DFT results

Within MEAM (force field), MgAl₇ [R3̄m, #166] is found to have an elastic constant C44 of 28.78 GPa.

The (100) surface of Ga₃PSb₂ [I4̄m2, #119] (6.3 Å film) was studied in PBEsol+D3 (remark: doubtful), where its work function equals 4.7 eV.

The (0001) surface of rhombohedral In₂O₃ (9.8 Å film) was studied in PBE+D3, where its electron affinity equals 5.1 eV. When In2O3 (Ia-3) is measured, the electron affinity is 4.3 eV.

A neutral gallium vacancy (site 1 of 3) in ordered Ga₀.₅Al₀.₅N [Cm, #8] (36-atom cell, from the pure elements) was studied in PBEsol, where its defect formation energy equals 7.7 eV.

The (010) surface of TaWMo [Fmm2, #42] (11.3 Å film) was studied in PBEsol, where its mean distance to the nearest neighbour equals 2.705 Å, its distance between the film's outermost nuclei equals 9.149 Å and its shortest distance between two atoms equals 2.668 Å.

Within LDA, the (110) surface of C11b CuZr₂ (9.0 Å film) is found to have a work function of 4.2 eV.

A neutral indium-on-scandium antisite defect (site 2 of 3) in Sc₅InN₆ [P2/m, #10] (24-atom cell, from the pure elements) was studied in PET-OMat-S (machine-learned potential), where its defect formation energy equals 4.6 eV.

A sheet of β-PbO [Pbcm] (1 layer) was studied in HSEsol, where its calculated band gap equals 3.6 eV. Measurements on bulk PbO (orthorhombic, Pbcm) find a band gap of 2.7 eV (indirect).

The (100) surface of InGa₂N₃ [Cmc2₁, #36] (14.9 Å film) was studied in HSE06@PBE, where its ionization energy equals 6.8 eV.

CaBe2As2 [P-3m1] was studied in r²SCAN, where its volume equals 18 Å³/atom.

Ta₂B [Pbcn, #60] was studied in PET-OMat-S (machine-learned potential), where its lowest optical phonon at the zone centre (negative if imaginary) equals 58.35 cm⁻¹.

A neutral germanium-on-indium antisite defect in In₆PtGe₂O₉ [Fm3̄m, #225] (36-atom cell, from the pure elements) was studied in MACE-MPA-0 (machine-learned potential), where its defect formation energy equals 0.7 eV.

Within PBE+D3(BJ), 1T-PtSe₂ is found to have an energy of formation of -0.4 eV/atom.

Within LDA, a 2D slab of Sb₂Se₂Te [R3m, #160] (3 layers) (remark: doubtful) is found to have an electron affinity of 4.3 eV.

The (101̄0) surface of Ti₃CN₂ [P3̄m1, #164] (5.2 Å film) was studied in PBE, where its surface energy equals 3.0 J/m2.

A 2D slab of CuAlI₄ [C2/m, #12] (1 layer) was studied in PBE+D3(BJ), where its energy of formation equals -0.6 eV/atom.